rev-vdW-DF2 gives the band of the torsion of OH bonded to Si (2 modes per cell) at the reacting site after the step O-H* + MoCl5 → O-MoCl4* + HCl on α-cristobalite SiO$_{2}$(101) with a single-silanol density of 4.9 nm⁻² (supercell cross-section 1.6 nm²) (remark: not checked against measurements; the product may have lower forms; less sure, as it couples to atoms that were held) an integrated IR absorption intensity per cell, polarised along the surface normal of 6.3 km/mol.
r²SCAN+rVV10 predicts that the band of the symmetric Ru-C stretch of CH bonded to two C and Ru (2 modes per cell) at the reacting site after the step RuCp2 → Ru(C5H5)* + C5H5* on pristine Ru(0001) slab (supercell cross-section 1.0 nm²) (remark: not checked against measurements; the product may have lower forms) has an integrated IR absorption intensity per cell, polarised along the surface normal of 0.0 km/mol.
PBEsol predicts that the band of the symmetric B-Cl stretch of Cl bonded to B (mixed with the motion of the slab's own bonds; Si-B stretch of B bonded to two Cl and Si; the lower in wavenumber of 2 such; one mode per cell) at the reacting site after the step BCl3(g) → BCl2* + Cl* (at two bonded surface atoms (bare Si and bare Si)) on Si(110) covered with hydrogen except at the reacting site (supercell cross-section 1.3 nm²) (remark: not checked against measurements; the product may have lower forms; less sure, as it couples to atoms that were held) has an integrated IR absorption intensity per cell, polarised along the surface normal of 1.1 km/mol.
rev-vdW-DF2 gives the band of the rock of CH3 bonded to C (mixed with the twist of CH2 bonded to C and Si; one mode per cell) at the reacting site after the step N-H* + Si(nPr)(OMe)3 → N-Si(nPr)(OMe)2* + MeOH on (0001) surface of β-Si$_{3}$N$_{4}$ bearing 6.0 NH$_{2}$ and 6.0 NH per square nanometer (supercell cross-section 1.5 nm²) (remark: not checked against measurements; the product may have lower forms) an integrated IR absorption intensity per cell, polarised along the surface normal of 13 km/mol.